Crystal  Symmetry  System  expt.  Functional  Remark  Result
LiNO3  R-3c  +1.5% [1-100] uniaxial strain, lateral dimensions fixed  -  PBEsol  doubtful  hole mass (harmonic mean over directions) 3.545 m_e
CSi  P3m1  ε_[1-100] = -2%, uniaxial  unstrained CSi (phase not stated): hole mass = 1 m_e (mean value)  LDA  -  hole mass (harmonic mean over directions) 0.639 m_e; energy relative to the unstrained cell 6.244 meV/atom; uniaxial stress, positive in tension -9.744 GPa
ClF3PdRb2  Amm2  -  -  r2SCAN  doubtful  hole mass (harmonic mean over directions) 2.155 m_e
RaSrBiSbO6  F-43m  -  -  PBEsol  -  hole mass (harmonic mean over directions) 0.648 m_e
C6H8As2  P21/c  external pressure of 2 GPa  -  r2SCAN+D3(BJ)  -  hole mass (harmonic mean over directions) 0.371 m_e
Au3RbS2  C2/m  -  -  SCAN  -  hole mass (harmonic mean over directions) 1.491 m_e
S2ScTl  R-3m  -  -  PBEsol  -  hole mass (harmonic mean over directions) 0.292 m_e; shear modulus (Hill average) 33.18 GPa; Young's modulus (Hill average) 83.47 GPa; elastic constant C11 101.9 GPa; elastic constant C12 29.34 GPa
Al2Ca2Se5  P-3m1  -  -  LDA  -  hole mass (harmonic mean over directions) 0.511 m_e
Au2Cs2HfSe4  C222  -  -  LMBJ  -  hole mass (harmonic mean over directions) 0.749 m_e
AlH3  R-3c  at 20 GPa  -  vdW-DF-C09  -  hole mass (harmonic mean over directions) 0.626 m_e
Hf3NiPt2Si3  Imm2  -  -  PBEsol  -  hole mass (harmonic mean over directions) 0.741 m_e
Bi2FNaS3  P21/m  -  -  EV93  -  hole mass (harmonic mean over directions) 1.501 m_e
ordered In0.25Ga0.75N  R3m  shear strain of +4.5% between the [0001] and [1-100] directions  -  r2SCAN  -  hole mass (harmonic mean over directions) 0.418 m_e; energy relative to the unstrained cell 5.986 meV/atom; shear stress 3.466 GPa
ordered Ge0.75Si0.25C  P-6m2  ε_[11-20] = +2%, uniaxial  -  GFN1-xTB (tight binding)  doubtful: it relaxed to a cell whose proportions differ from the given one's by over 8%  hole mass (harmonic mean over directions) 2.447 m_e; energy relative to the unstrained cell 6.697 meV/atom; uniaxial stress, positive in tension 5.813 GPa
AlIn2N4Y  P4/mmm  -  -  AK13  -  hole mass (harmonic mean over directions) 0.527 m_e
CdMg2Te4Zn  Cm  ε_[001] = -1%, uniaxial  -  r2SCAN  -  hole mass (harmonic mean over directions) 0.396 m_e; energy relative to the unstrained cell 0.475 meV/atom; uniaxial stress, positive in tension -0.431 GPa